Computed values

Formula; Symmetry; Case; Method; Remark; Result; observed
ZrTeS4; C2/m; two-dimensional structure, number of layers: 2; rVV10; -; cleaving energy 0.38 J m⁻²; -
Te; Pm-3m; (001) slab, t_film = 13.0 Å; r²SCAN; -; work function φ 4.92 eV; Te (phase not stated): work function 4.95 eV (listed as electronic, not thermal, work function)
intermetallic Hf8Ni6CuAu; Cm; -; r²SCAN; -; "ρ_calc 12.75 g/cm3; average distance from each atom to its closest neighbor 2.625 angstrom; lattice parameter a 10.67 angstrom; unit-cell parameter b 8.211 angstrom; c 6.740 angstrom; interaxial angle β in the conventional cell 115.8 °"; -
VP2S6; R3; two-dimensional structure, number of layers: 2; HSE06+D3(BJ); doubtful: differences from other cells or methods may come from unequal k-meshes, smearings or other settings; max. atomic spin moment m_s 1.152 μ_B; -
Ga2AlN2As; Pm; -; rev-vdW-DF2; -; density of states within about 0.4 eV of the Fermi energy 0.080 states/eV per atom; -
copper oxide Cu2O; Pn-3m; -; CAM-B3LYP; -; "theoretical widest gap in the density of states around E_F 5.391 eV; theoretical ε(lowest unoccupied) − ε(highest occupied) 5.391 eV"; band gap 2.16 eV
strontium silver zinc phosphide Sr3Ag2Zn2P4; P-3m1; -; r²SCAN; -; density of states within about 0.4 eV of the Fermi energy 0.063 states/eV per atom; -
Ti4MoRu3; P4/mmm; Nb substituting for Ti (next to 8 Ru), 1 in 16; r²SCAN; -; substitutional energy 0.78 eV; -
Ta3Nb5As3P5; Cm; -; PBEsol; -; density of states within about 0.4 eV of the Fermi energy 0.226 states/eV per atom; -
strontium silver silicide SrAgSi; P6_3/mmc; Ca incorporated on the Sr sublattice, 1 out of 8; PET-MAD-S 1.6 (machine-learned potential); -; substitutional energy 0.11 eV; -
zirconium tungsten germanide Zr2WGe2; P4/mbm; (100) slab, t_film = 13.6 Å; WC; -; work function φ 3.71 eV; -
intermetallic Au6Cu5; Immm; (001) slab, t_film = 17.8 Å; HSEsol; -; work function φ 4.96 eV; -